Simulation summary

* IrSi [Pnma], Sb<sub>Ir</sub>, rich limits set by the pure elements or spontaneous vacancies, ignoring other compounds: RPBE on r²SCAN geometries (remark: not checked against measurements) solution energy of Sb under Ir-rich conditions, relative to bulk Sb 2.92 eV, solution energy of Sb under Si-rich conditions, relative to bulk Sb 1.59 eV